Calculated properties

- ordered Sn0.5Ge0.2Si0.3 (R3m), at 2 GPa: DFT-r2SCAN (remark: without LO-TO splitting) highest zone-center phonon frequency 370 cm⁻¹